First-principles data

Q: What does B3LYP-D4/C-PCM give for the first transition state in the aqueous cleavage of the B-O bond of BF2-OSi(OH)3 (a cluster model of borosilicate glass) by H3PO4 with H3O⁺ (3 further explicit waters, etchant at 1 mol/L, its parts already together, associative path; at this point: B-O forms and H transfer)?
A: The d(B–O) for the bond to the leaving group is 1.366 Å, the modulus of the imaginary frequency ω$_i$ is 200 1/cm, the B-O distance (forming bond) is 1.970 Å and the bond angle between the attacking and departing groups is 103 degrees.